Computed values

formula  case  theory  remark  result
the reaction SiH2I2* → SiH2I* + I* on Si-terminated Mo3Si(110) precovered with 3.0 CO per nm²  1.35 nm² cell  rev-vdW-DF2  this method missed its lab check on clean surfaces' barriers; an adsorbed state may be short-lived  reverse barrier referenced to the products adsorbed separately 0.62 eV
SiH$_{3}$CH$_{3}$(ads) → CH$_{3}$(ads) + SiH$_{3}$(ads) on CoSi$_{2}$(111) (Si termination, Si precoverage 16.1 nm⁻²)  periodic surface cell of 1.12 square nanometres  RPBE//rev-vdW-DF2  -  reverse barrier referenced to the products adsorbed separately 2.55 eV; apparent activation energy relative to the gas-phase reactant 1.90 eV; TS energy shift, covered minus clean surface, gas-referenced -0.20 eV
SiH$_{3}$CH$_{3}$* → SiH$_{2}$CH$_{3}$* + H* step on Co/Si-terminated CoSi(100) carrying 3.2 preadsorbed N,N'-dimethylacetamidinate (Me-amd) ligands per nm²  1.56 nm² cell, Me-amd: N,N'-dimethylacetamidinate  rev-vdW-DF2  this method missed its lab check on clean surfaces' barriers; the layer rearranges into a lower form than its reference; the layer has a lower arrangement that the search missed  reverse barrier referenced to the products adsorbed separately 0.81 eV
decomposition of surface-bound N$_{2}$O to surface-bound NO and N on Rh(111) with 9.9 coadsorbed O atoms per nm²  periodic surface cell of 1.01 square nanometres  rev-vdW-DF2  this method missed its lab check on clean surfaces' barriers; the layer rearranges into a higher form than its reference, and a lower one may exist; the barrier may be far too high, as the path may not begin at the reactant's lowest pose; the search may have missed a lower arrangement of the layer; the saddle is mainly another motion than the bond's breaking  reverse barrier referenced to the products adsorbed separately 1.19 eV
NH$_{3}$* → NH$_{2}$* + H* on Ru/Si-terminated RuSi(110) (CsCl-type) with 6.2 N per nm² already adsorbed  periodic surface cell of 0.97 square nanometres  rev-vdW-DF2  this method missed its lab check on clean surfaces' barriers; the surface itself rearranges; an adsorbed state may be short-lived  reverse barrier referenced to the products adsorbed separately 0.80 eV
reaction SiH$_{3}$CH$_{3}$* → CH$_{3}$* + SiH$_{3}$* on the Ni/Si termination of NiSi(111) precovered by Cl at 6.9 per nm²  periodic surface cell of 1.16 square nanometres  RPBE//rev-vdW-DF2  the layer rearranges into a higher form than its reference, and a lower one may exist; the barrier may be too high, as the path starts above the reactants' lowest state; the saddle has no imaginary mode on a rigid slab  reverse barrier referenced to the products adsorbed separately 2.20 eV
reaction Ti(cyclo[CCHCHCHCH])* → Ti* + cyclo[CCHCHCHCH]* on Al-terminated γ-TiAl(110) precovered with 15.3 Al per nm²  periodic surface cell of 1.37 square nanometres  r2SCAN+rVV10//rev-vdW-DF2  the same calculation in rev-vdW-DF2 missed its lab check on clean surfaces' barriers; the energy of spin polarization is rev-vdW-DF2's; the barrier may be far too high, as the path may not begin at the reactant's lowest pose; only an estimate, as no saddle converged; the slab's lower magnetic state isn't used  reverse barrier referenced to the products adsorbed separately 0.22 eV
the reaction SiH2I2* → SiHI2* + H* on Si-terminated NiSi2(111) precovered with 5.2 CH2CHCH2 per nm²  1.15 nm² cell  rev-vdW-DF2  this method missed its lab check on clean surfaces' barriers; the surface itself rearranges; the layer rearranges into a higher form than its reference, and a lower one may exist; the layer has a lower arrangement that the search missed; the search may have missed a lower arrangement of the layer; the barrier may be too low, as DFT didn't follow the whole path  reverse barrier referenced to the products adsorbed separately 1.07 eV
the reaction AlH(CH3)2* → AlH(CH3)* + CH3* on Al/Ni-terminated NiAl(110) precovered with 2.4 (Cp) per nm²  1.64 nm² cell  RPBE//rev-vdW-DF2  the search may have missed a lower arrangement of the layer  reverse barrier referenced to the products adsorbed separately 0.28 eV
reaction O2* → 2 O* on Ru(10-15) precovered with 0.6 cymene per nm²  1.69 nm² cell, cymene: p-cymene  rev-vdW-DF2  this method missed its lab check on clean surfaces' barriers; the search may have missed a lower arrangement of the layer  reverse barrier referenced to the products adsorbed separately 3.66 eV
the reaction HCl* → Cl* + H* on Si-terminated NbSi2(10-12) precovered with 9.1 Cl per nm²  1.53 nm² cell  r2SCAN+rVV10//rev-vdW-DF2  the same calculation in rev-vdW-DF2 missed its lab check on clean surfaces' barriers; the surface itself rearranges; the layer rearranges into a higher form than its reference, and a lower one may exist; the layer rearranges into a lower form than its reference; the layer has a lower arrangement that the search missed; counts from the reactant's rearranged layer; the search may have missed a lower arrangement of the layer; may include a further rebuilding of the surface  reverse barrier referenced to the products adsorbed separately 2.28 eV
decomposition of SiH$_{2}$Cl$_{2}$* into SiH$_{2}$Cl* and Cl* over Si-terminated C54 TiSi$_{2}$(111) with CH$_{3}$ preadsorbed at 10.3 × 10¹⁴ cm⁻²  periodic surface cell of 1.36 square nanometres  RPBE//rev-vdW-DF2  the surface itself rearranges; the layer rearranges into a higher form than its reference, and a lower one may exist; an adsorbed state may be short-lived; the layer has a lower arrangement that the search missed; the layer rearranges into a lower form than its reference; may include a further rebuilding of the surface; the barrier may be too low, as DFT didn't follow the whole path  reverse barrier referenced to the products adsorbed separately 1.43 eV